First-principles data

With DD-r2SCANH, we obtain for the neutral point defect V_Sb in rhombohedral KInSbH (R3m, rhombohedral) (cell size N_atoms = 52) a computed widest band gap in the vicinity of the Fermi level of 0.818 eV and a largest atomic spin magnetic moment of 0.077 μB.